Calculated properties

amorphous Hf2Si2O5N2, N vacancy, mean over sites by HSE06 (remark: this method missed its lab check in oxides; a learned potential made the glass) → vertical level above valence band (charge +1 to +2) 0.87 eV, vertical level below conduction band (charge +1 to +2) 3.51 eV
Zr₂Al₂O₇ glass, point defect Coᵢ, mean of the individual site values by HSE06 (remark: this method missed its lab check; a learned potential made the glass; only 3 of 6 sites gave a value) → vertical level above valence band (charge +4 to +3) 1.28 eV, vertical level below conduction band (charge +4 to +3) 4.05 eV
Si₄N₂O₅ glass, point defect Niᵢ, mean of the individual site values by HSE06 (remark: this method missed its lab check in oxides; a learned potential made the glass; HSE06 spreads holes too much in silica) → vertical level above valence band (charge +1 to 0) 4.91 eV, vertical level below conduction band (charge +1 to 0) 0.61 eV
AlN glass, point defect Ir_Al, mean of the individual site values by HSE06 (remark: this method missed its lab check in oxides; a learned potential made the glass; only 3 of 6 sites gave a value) → vertical level above valence band (charge +1 to +2) -0.14 eV, vertical level below conduction band (charge +1 to +2) 3.69 eV
La₂O₃ glass, point defect Niᵢ, mean of the individual site values by HSE06 (remark: this method missed its lab check; a learned potential made the glass) → vertical level above valence band (charge +3 to +2) 2.20 eV, vertical level below conduction band (charge +3 to +2) 2.57 eV, vertical level above valence band (charge +2 to +1) 3.96 eV, vertical level below conduction band (charge +2 to +1) 0.81 eV, vertical level above valence band (charge +1 to +2) 1.26 eV, vertical level below conduction band (charge +1 to +2) 3.51 eV
amorphous TiO2, interstitial B, mean over sites by HSE06 (remark: this method missed its lab check; a learned potential made the glass; only 1 of 6 sites gave a value) → vertical level above valence band (charge +2 to +3) 2.31 eV, vertical level below conduction band (charge +2 to +3) 1.96 eV
amorphous ZnSnO3, Mn on Sn's site, mean over sites by HSE06 (remark: this method missed its lab check; a learned potential made the glass; only 1 of 6 sites gave a value) → vertical level above valence band (charge 0 to +1) -0.28 eV, vertical level below conduction band (charge 0 to +1) 2.72 eV